CrFeCoSn (No. 216) by DFT (PBEsol) (remark: doubtful) -> C44 85.12 GPa, largest single-site spin moment (m_max) 2.576 μB, Poisson's ratio from the Hill-averaged bulk and shear moduli 0.341, isotropic aggregate VP 5.236 km s⁻¹, vt (polycrystal) 2.575 km s⁻¹, Debye temperature derived from elastic moduli 365.1 K
WAgPtNi (No. 119) by PET-OMat-S (machine-learned potential) -> C44 87.87 GPa, Poisson's ratio from the Hill-averaged bulk and shear moduli 0.394, isotropic aggregate VP 4.279 km s⁻¹, vt (polycrystal) 1.787 km s⁻¹, Debye temperature derived from elastic moduli 245.6 K
Sc₂SbSe (No. 166) by PET-OMat-S (machine-learned potential) -> C44 54.89 GPa, Poisson's ratio from the Hill-averaged bulk and shear moduli 0.282, isotropic aggregate VP 4.833 km s⁻¹, vt (polycrystal) 2.664 km s⁻¹, Debye temperature derived from elastic moduli 310.9 K
YGa₄N₅ (No. 87) by PET-OMAD-S+D3(BJ) (machine-learned potential) -> C44 90.20 GPa, Poisson's ratio from the Hill-averaged bulk and shear moduli 0.260, isotropic aggregate VP 6.860 km s⁻¹, vt (polycrystal) 3.905 km s⁻¹, Debye temperature derived from elastic moduli 593.7 K
MgAgCu2 (I4/mmm) by MACE-MPA-0 (machine-learned potential) -> C44 57.42 GPa, Poisson's ratio from the Hill-averaged bulk and shear moduli 0.324, isotropic aggregate VP 4.293 km s⁻¹, vt (polycrystal) 2.189 km s⁻¹, Debye temperature derived from elastic moduli 296.2 K
YAu₂Al₂ (No. 139) by PET-MAD-S 1.6 (machine-learned potential) -> C44 36.97 GPa, Poisson's ratio from the Hill-averaged bulk and shear moduli 0.374, isotropic aggregate VP 4.006 km s⁻¹, vt (polycrystal) 1.798 km s⁻¹, Debye temperature derived from elastic moduli 223.8 K
YAl₃O₆ (No. 148) by MACE-MPA-0 (machine-learned potential) -> C44 66.61 GPa, highest Γ-point phonon frequency of the simulation cell 689.5 cm⁻¹, Poisson's ratio from the Hill-averaged bulk and shear moduli 0.260, isotropic aggregate VP 8.655 km s⁻¹, vt (polycrystal) 4.932 km s⁻¹, Debye temperature derived from elastic moduli 739.4 K
Cd3Hg3Se5Te (P3m1) by DFT (PBEsol) -> C44 12.54 GPa, Poisson's ratio from the Hill-averaged bulk and shear moduli 0.368, isotropic aggregate VP 3.161 km s⁻¹, vt (polycrystal) 1.445 km s⁻¹, Debye temperature derived from elastic moduli 157.1 K
Y2CuGa (Fm-3m) by DFT (PBEsol) -> C44 43.13 GPa, unscreened plasma energy averaged over polarisation directions 2.473 eV, bulk resistivity × MFP, directional mean 20.75 10⁻¹⁶ Ω m², Poisson's ratio from the Hill-averaged bulk and shear moduli 0.291, isotropic aggregate VP 4.510 km s⁻¹, vt (polycrystal) 2.448 km s⁻¹
Cu₂InGaS₄ (No. 121) by PET-OMat-S (machine-learned potential) -> C44 40.95 GPa, Poisson's ratio from the Hill-averaged bulk and shear moduli 0.315, isotropic aggregate VP 4.944 km s⁻¹, vt (polycrystal) 2.569 km s⁻¹, Debye temperature derived from elastic moduli 313.6 K
Ti₃InSi₂ (No. 123) by PET-OMAD-S (machine-learned potential) -> C44 75.84 GPa, Poisson's ratio from the Hill-averaged bulk and shear moduli 0.365, isotropic aggregate VP 5.618 km s⁻¹, vt (polycrystal) 2.592 km s⁻¹, Debye temperature derived from elastic moduli 348.8 K
La₂AsBi (No. 166) by MACE-MPA-0 (machine-learned potential) -> C44 44.64 GPa, Poisson's ratio from the Hill-averaged bulk and shear moduli 0.241, isotropic aggregate VP 3.655 km s⁻¹, vt (polycrystal) 2.135 km s⁻¹, Debye temperature derived from elastic moduli 219.6 K
W₂TiSiC₄ (No. 156) by PET-MAD-S 1.6 (machine-learned potential) -> C44 64.17 GPa, Poisson's ratio from the Hill-averaged bulk and shear moduli 0.343, isotropic aggregate VP 5.984 km s⁻¹, vt (polycrystal) 2.929 km s⁻¹, Debye temperature derived from elastic moduli 425.7 K
PtRh₂ (No. 139) by PET-MAD-S 1.6 (machine-learned potential) -> C44 147.0 GPa, Poisson's ratio from the Hill-averaged bulk and shear moduli 0.282, isotropic aggregate VP 5.110 km s⁻¹, vt (polycrystal) 2.816 km s⁻¹, Debye temperature derived from elastic moduli 385.1 K
Ga₈N₅P₃ (No. 156) by DFT (PBEsol) -> C44 59.38 GPa, Poisson's ratio from the Hill-averaged bulk and shear moduli 0.267, Vickers hardness (empirical model) 10.43 GPa, isotropic aggregate VP 6.452 km s⁻¹, vt (polycrystal) 3.635 km s⁻¹, Debye temperature derived from elastic moduli 495.9 K
In7As6Sb (R3m) by PET-OMAD-S+D3(BJ) (machine-learned potential) -> C44 20.81 GPa, Poisson's ratio from the Hill-averaged bulk and shear moduli 0.317, Vickers hardness (empirical model) 3.581 GPa, isotropic aggregate VP 3.907 km s⁻¹, vt (polycrystal) 2.025 km s⁻¹, Debye temperature derived from elastic moduli 221.7 K
Ti₄RuAg (No. 123) by PET-OMat-S (machine-learned potential) -> C44 71.35 GPa, Poisson's ratio from the Hill-averaged bulk and shear moduli 0.292, isotropic aggregate VP 5.551 km s⁻¹, vt (polycrystal) 3.008 km s⁻¹, Debye temperature derived from elastic moduli 392.9 K
TiTaNb2 (Fm-3m) by DFT-LDA -> C44 19.74 GPa, Poisson's ratio from the Hill-averaged bulk and shear moduli 0.429, isotropic aggregate VP 4.541 km s⁻¹, vt (polycrystal) 1.601 km s⁻¹, Debye temperature derived from elastic moduli 211.8 K
Mg₄IrPtIn₂ (No. 187) by PET-OMat-S (machine-learned potential) -> C44 25.72 GPa, Poisson's ratio from the Hill-averaged bulk and shear moduli 0.349, isotropic aggregate VP 4.016 km s⁻¹, vt (polycrystal) 1.936 km s⁻¹, Debye temperature derived from elastic moduli 239.6 K
La₄CuZn (No. 123) by DFT (PBEsol) -> C44 23.40 GPa, Poisson's ratio from the Hill-averaged bulk and shear moduli 0.207, isotropic aggregate VP 2.829 km s⁻¹, vt (polycrystal) 1.720 km s⁻¹, Debye temperature derived from elastic moduli 189.4 K
AgNaCdSiS₄ (No. 82) by MACE-MPA-0 (machine-learned potential) -> C44 14.38 GPa, Poisson's ratio from the Hill-averaged bulk and shear moduli 0.360, isotropic aggregate VP 4.280 km s⁻¹, vt (polycrystal) 1.999 km s⁻¹, Debye temperature derived from elastic moduli 232.4 K
Ta₃NbV₂N₆ (No. 174) by PET-OMAD-S (machine-learned potential) -> C44 183.2 GPa, Poisson's ratio from the Hill-averaged bulk and shear moduli 0.260, isotropic aggregate VP 6.856 km s⁻¹, vt (polycrystal) 3.903 km s⁻¹, Debye temperature derived from elastic moduli 589.2 K
BSiAsN₄ (No. 146) by PET-OMat-S (machine-learned potential) -> C44 33.56 GPa, Poisson's ratio from the Hill-averaged bulk and shear moduli 0.316
Ti₄WC₄ (No. 87) by PET-OMat-S (machine-learned potential) -> C44 134.3 GPa, Poisson's ratio from the Hill-averaged bulk and shear moduli 0.229, isotropic aggregate VP 7.819 km s⁻¹, vt (polycrystal) 4.634 km s⁻¹, Debye temperature derived from elastic moduli 682.6 K